We ran DD-RSH-CAM on Pd on Ti's site in rutile TiO2 in P42/mnm (remark: further charges may be stable) and found that its acceptor level (0/1-) above Ev is 2.03 eV, its acceptor level (0/1-) below Ec is 2.04 eV, its double acceptor level (1-/2-) above Ev is 2.17 eV, its double acceptor level (1-/2-) below Ec is 1.90 eV, its triple acceptor level (2-/3-) above Ev is 3.76 eV and its triple acceptor level (2-/3-) below Ec is 0.31 eV.